DFT results

According to r²SCAN, Lu₄Os₇Ge₆ [Im3̄m, no. 229] has a per-atom electron population of the occupied Lu(5d) states of 2.3, an occupied Lu 5d band centre relative to E_F of -3.29 eV, a per-atom electron population of the occupied Lu(4f) states of 14, an occupied Lu 4f band centre relative to E_F of -4.22 eV, a per-atom electron population of the occupied Os(5d) states of 7.1 and an occupied Os 5d band centre relative to E_F of -2.50 eV.

At the r²SCAN+rVV10 shifted to the HSE06 gap level, KYGeSe3 [P21/m] shows a static refractive index n(0) of 2.64, an ion-clamped dielectric constant of 6.97, a RI at 589 nm of 3.21, a birefringence in the long-wavelength limit of 0.516, a birefringence Δn at 589 nm of 1.575 and an energy at which direct absorption first reaches 1 per micrometre of 1.64 eV.